Calculated properties

Formula  Symmetry  Case  Functional  Remark  Result
CuPdScGe$_{2}$  I$\bar{4}$m2  biaxial ε$_{∥}$ = -3.6%, (001) plane  HISS  -  density of states within about 0.2 eV of the Fermi level 0.278 states/eV per atom; energy relative to the unstrained cell 21.95 meV/atom; mean in-plane stress, positive in tension -6.553 GPa
Ni$_{5}$Hf  Cmmm  -  HSE  -  density of states within about 0.2 eV of the Fermi level 0.385 states/eV per atom
CuTi$_{3}$  Fm$\bar{3}$m  -  HSE12s  doubtful: the cells may be in different spin or electronic states, so their differences needn't come from the stated change  density of states within about 0.2 eV of the Fermi level 0.291 states/eV per atom
Sn2PbSi  P-6m2  on the lattice of Sn2GeSi  LDA  -  density of states within about 0.2 eV of the Fermi level 0.149 states/eV per atom
Pt$_{2}$PdAs$_{2}$  R$\bar{3}$m  in the PdPt$_{2}$Sb$_{2}$ lattice  MS1  -  density of states within about 0.2 eV of the Fermi level 0.415 states/eV per atom
PbAg$_{2}$S$_{2}$Te  Imm2  -  r²SCAN  -  density of states within about 0.2 eV of the Fermi level 0.080 states/eV per atom
SnMn$_{2}$  I4/mmm  -  HSE  doubtful: it relaxed to a cell whose proportions differ from the given one's by over 8%  density of states within about 0.2 eV of the Fermi level 0.343 states/eV per atom; spin polarisation near the Fermi level -34.05 %; shear modulus (Hill average) 31.20 GPa; Young's modulus (Hill average) 81.25 GPa; elastic constant C11 91.29 GPa; elastic constant C12 53.55 GPa
IrCuGa4  P4/mmm  -  OFR2  -  density of states within about 0.2 eV of the Fermi level 0.453 states/eV per atom
W2VSi2Ge  Cmmm  -  HSE  -  density of states within about 0.2 eV of the Fermi level 0.519 states/eV per atom
ruthenium diboride  Pmmn  -  GGA-PBEsol  -  density of states within about 0.2 eV of the Fermi level 0.216 states/eV per atom; Drude plasma energy (mean over directions) 3.615 eV; resistivity times mean free path, ρλ (mean over directions) 18.95 10⁻¹⁶ Ω m²
SnCoBa$_{2}$  R3m  -  LDA  -  density of states within about 0.2 eV of the Fermi level 1.290 states/eV per atom; mean Fermi velocity 1.837 10⁵ m/s; largest spin moment on one atom 0.000 μB
Ir2ZnGe  P4/mmm  -  rev-vdW-DF2  -  density of states within about 0.2 eV of the Fermi level 0.398 states/eV per atom
Sr2PtZn  Amm2  -  r²SCAN  -  density of states within about 0.2 eV of the Fermi level 0.528 states/eV per atom; mean Fermi velocity 4.705 10⁵ m/s; Drude plasma energy (mean over directions) 3.747 eV; resistivity times mean free path, ρλ (mean over directions) 20.99 10⁻¹⁶ Ω m²
Nb2Pt  I4/mcm  at 3 GPa  r2SCAN+SOC  -  density of states within about 0.2 eV of the Fermi level 0.836 states/eV per atom
Mo3Au2  I4/mmm  -  HSE  -  density of states within about 0.2 eV of the Fermi level 0.479 states/eV per atom
InPd$_{5}$Se  P4/mmm  -  vdW-DF3-opt1  -  density of states within about 0.2 eV of the Fermi level 0.498 states/eV per atom
TaWSe3Te  P3m1  -  rSCAN  -  density of states within about 0.2 eV of the Fermi level 0.490 states/eV per atom
rock-salt tantalum carbide  -  -  HSE03+SOC  -  density of states within about 0.2 eV of the Fermi level 0.263 states/eV per atom; mean Fermi velocity 11.42 10⁵ m/s
AgCuZnGeTe4  I-4  +1.5% biaxial strain in the (001) plane, other dimensions held  GGA-PBEsol  -  density of states within about 0.2 eV of the Fermi level 0.137 states/eV per atom; energy relative to the unstrained cell 4.292 meV/atom; mean in-plane stress, positive in tension 1.563 GPa
RuIrW$_{2}$  I4/mmm  -  GGA-PBEsol  -  density of states within about 0.2 eV of the Fermi level 0.759 states/eV per atom; mean Fermi velocity 6.085 10⁵ m/s; shear modulus (Hill average) 170.5 GPa; Young's modulus (Hill average) 439.5 GPa; elastic constant C11 477.3 GPa; elastic constant C12 292.9 GPa
Zn$_{4}$Si  Im$\bar{3}$m  -  AM05  -  density of states within about 0.2 eV of the Fermi level 0.276 states/eV per atom
CaGeN  P4/nmm  +3% uniaxial strain along [001]  LDA  -  density of states within about 0.2 eV of the Fermi level 0.181 states/eV per atom
SnFe$_{5}$  Cmmm  in the Fe$_{5}$Ge lattice  GGA-PBEsol  doubtful: it relaxed to a cell whose proportions differ from the given one's by over 8%  density of states within about 0.2 eV of the Fermi level 0.845 states/eV per atom; spin polarisation near the Fermi level 3.75 %; largest spin moment on one atom 2.223 μB
HfTa$_{2}$C$_{2}$Si  I4mm  -  GGA-PBEsol  -  density of states within about 0.2 eV of the Fermi level 0.390 states/eV per atom; shear modulus (Hill average) 95.37 GPa; Young's modulus (Hill average) 246.0 GPa; elastic constant C11 379.4 GPa; elastic constant C12 143.2 GPa; elastic constant C13 117.1 GPa
Al$_{2}$ZnCoY  I4mm  -  HSE  -  density of states within about 0.2 eV of the Fermi level 0.609 states/eV per atom
MoAs2  C2/m  at 10 GPa  r²SCAN  -  density of states within about 0.2 eV of the Fermi level 0.280 states/eV per atom; shear modulus (Hill average) 111.7 GPa; Young's modulus (Hill average) 281.6 GPa; Poisson's ratio (Hill average) 0.261; longitudinal speed of sound in a polycrystal 6.373 km/s; transverse speed of sound in a polycrystal 3.625 km/s
Mo$_{2}$Ge$_{3}$  I4/mmm  -  r2SCAN+SOC  -  density of states within about 0.2 eV of the Fermi level 0.577 states/eV per atom
orthorhombic NiGe  Pnma  -  r²SCAN  -  density of states within about 0.2 eV of the Fermi level 0.305 states/eV per atom
ordered Sn$_{0.5}$Ge$_{0.5}$  P$\bar{3}$m1  at p = 4 GPa  HSE  -  density of states within about 0.2 eV of the Fermi level 0.145 states/eV per atom
CuAl  P42/mmc  on the lattice of AgAl  r²SCAN  -  density of states within about 0.2 eV of the Fermi level 0.306 states/eV per atom
RbCO3  R-3c  -  HISS  doubtful: the average over energy may be far from the value at the Fermi level itself, and can even change the other way  density of states within about 0.2 eV of the Fermi level 1.098 states/eV per atom
Ir$_{4}$YCa  F$\bar{4}$3m  biaxial ε$_{∥}$ = +1%, (001) plane  r²SCAN  -  density of states within about 0.2 eV of the Fermi level 0.860 states/eV per atom; energy relative to the unstrained cell 2.764 meV/atom; mean in-plane stress, positive in tension 2.488 GPa